At the r2SCAN+rVV10 level, tetragonal Hf0.5Zr0.5O2:Ti (P42/nmc, Ti at 6.25% of cations) (epitaxially strained to the (111) plane of the polar phase at -1% biaxial strain, in its own lowest-energy orientation, single Hf15Zr15Ti2O64 SQS) (remark: the tetragonal cell is distorted, and is tetragonal only on average) shows an ECN of O of 3.2 and an average bond length lav of O of 2.116 Å.

According to r2SCAN+rVV10, monoclinic Hf0.5Zr0.5O2, space group P21/c, with Sn substituted on 6.25% of the cation sublattice (epitaxially strained to the (001) plane of the polar phase at 0% biaxial strain, in its own lowest-energy orientation, single Hf15Zr15Sn2O64 SQS) has an ECN of O of 3.4 and an average bond length lav of O of 2.133 Å.

At the r2SCAN+rVV10 level, charge-compensated Co-doped tetragonal Hf0.5Zr0.5O2 (P42/nmc) with Co on 3.12% of cation sites and vacancies on 1.56% of O sites (no applied stress, one SQS realization with cell contents Zr16Hf15CoO63) shows an ECN of O of 3.3 and an average bond length lav of O of 2.142 Å.

At the r2SCAN+rVV10 level, charge-compensated La-doped tetragonal Hf0.75Zr0.25O2 (P42/nmc) with La on 12.5% of cation sites and vacancies on 3.12% of O sites (no applied stress, one SQS realization with cell contents Hf21Zr7La4O62) (remark: the tetragonal cell is distorted, and is tetragonal only on average; nearer to cubic than to tetragonal) shows an ECN of O of 3.3 and an average bond length lav of O of 2.159 Å.

According to r2SCAN+rVV10, charge-compensated Ni-doped tetragonal Hf0.5Zr0.5O2 (P42/nmc) with Ni on 6.25% of cation sites and vacancies on 3.12% of O sites (no applied stress, one SQS realization with cell contents Hf15Zr15Ni2O62) (remark: the tetragonal cell is distorted, and is tetragonal only on average) has an ECN of O of 3.4 and an average bond length lav of O of 2.135 Å.

At the r2SCAN+rVV10 level, the P21/c monoclinic phase of Hf0.5Zr0.5O2 with Sb dopants at 12.5% of cation sites and charge-neutralizing O vacancies at 3.12% of sites (no applied stress, one SQS realization with cell contents Hf14Zr14Sb4O62) shows an ECN of O of 3.3 and an average bond length lav of O of 2.127 Å.

According to r2SCAN+rVV10, Ce-substituted Pbca Hf0.5Zr0.5O2 (antipolar orthorhombic), Ce/(all cations) = 9.38% (no applied stress, one SQS realization with cell contents Zr15Hf14Ce3O64) has an ECN of O of 3.4 and an average bond length lav of O of 2.152 Å.

According to r2SCAN+rVV10, antipolar orthorhombic (Pbca) ZrO2 with La on 3.12% of the cation sites, Al on 3.12% of the cation sites and compensating vacancies on 1.56% of the O sites (stress-free, one quasi-random Zr30LaAlO63 cell) has an ECN of O of 3.3 and an average bond length lav of O of 2.138 Å.

According to r2SCAN+rVV10, layered hexagonal (held flat) ZnO with Na on 4.17% of the cation sites and Sc on 4.17% of the cation sites (stress-free, one quasi-random Zn44Na2Sc2O48 cell) has an ECN of O of 4.4 and an average bond length lav of O of 2.032 Å.

At the r2SCAN+rVV10 level, gadolinium- and germanium-doped Pca2_1 HfO2 with the two dopants on 12.5% and 6.25% of the cation sites respectively and 3.12% of the O sites vacant for charge compensation (no applied stress, one SQS realization with cell contents Hf26Gd4Ge2O62) shows an ECN of O of 3.1 and an average bond length lav of O of 2.099 Å.

At the r2SCAN+rVV10 level, the polar Pca2₁ phase of Hf0.5Zr0.5O2 with 12.5 cat.% Sc and compensating vacancies on 3.12% of O sites ((111) growth plane, -2% biaxial strain, disorder represented by a single quasi-random Hf14Zr14Sc4O62 supercell) (remark: the polar phase is strongly distorted) shows an ECN of O of 3.5 and an average bond length lav of O of 2.127 Å.

According to r2SCAN+rVV10, the polar Pca2₁ phase of Hf0.5Zr0.5O2 with 6.25 cat.% Al and compensating vacancies on 1.56% of O sites ((111) growth plane, +2% biaxial strain, disorder represented by a single quasi-random Hf15Zr15Al2O63 supercell) has an ECN of O of 3.2 and an average bond length lav of O of 2.117 Å.